Simulation summary

* Si2Te [Cmcm], (010) face: r²SCAN+D4 workfunction 4.10 eV
* PdSi [P213], (110) surface: r²SCAN workfunction 4.75 eV
* YZrPd6 [P4/mmm], (112) face: r²SCAN workfunction 4.35 eV
* W2Ni3Si Laves phase, (11-20) face: r²SCAN workfunction 4.65 eV
* CsCl-type TiFe, (221) face, non-spin-polarized: r²SCAN workfunction 3.97 eV
* Hf2Pd2In [P4/mbm], (210) face: r²SCAN workfunction 4.34 eV
* NbRuB [Pmma], (101) face: r²SCAN workfunction 3.94 eV
* LuNiGa2 [Cmcm], (112) surface, no spin: r²SCAN workfunction 4.12 eV